1. Ga4Al3P4As3 (R3m): DFT-PBEsol formation energy -0.42 eV per atom
2. Mn2FeNi (Pmm2, No. 25): DFT (LDA) formation energy -0.06 eV per atom
3. Ge3Si2C (P3m1, No. 156): DFT-HSE06 (remark: doubtful: it includes the strain energy of another functional's geometry) formation energy 0.37 eV per atom
4. MgScAgNi (F-43m): PET-OMat-S (machine-learned potential) formation energy -0.27 eV per atom
5. Sc3CoPd2 (P4/mmm, No. 123): DFT-r2SCAN formation energy -0.74 eV per atom
6. Ca2LaO2 (R-3m, No. 166): r2SCAN+D3(BJ) formation energy -2.44 eV per atom
7. Cs2SeN2 (R-3m, No. 166): WC formation energy -0.65 eV per atom
8. Ba2SrMgO (P4/mmm, No. 123): DFT-HSE06 formation energy -1.02 eV per atom
9. Pd2AgSn2 (P-3m1, No. 164): DFT-HSE06 formation energy -0.49 eV per atom
10. RbNaZn2P2 (P-3m1, No. 164): DFT-HSE06 formation energy -0.49 eV per atom
11. Bi2O2S (C2/c, No. 15): DFT-PBEsol formation energy -0.93 eV per atom
12. Hf2RuAl3 (R-3m, No. 166): PET-OMAD-S (machine-learned potential) formation energy -0.56 eV per atom
13. ZnCdHg2SeS2Te (Pm): r2SCAN+rVV10 (remark: doubtful: it includes the strain energy of another functional's geometry) formation energy -0.44 eV per atom
14. AgCu6Ge (P-6m2, No. 187): DFT-PBEsol formation energy 0.02 eV per atom
15. NbOsSb (F-43m): RPA@r2SCAN formation energy -0.32 eV per atom
16. TiV2MoN4 (P3m1, No. 156): BLYP (remark: doubtful: it includes the strain energy of another functional's geometry) formation energy -0.88 eV per atom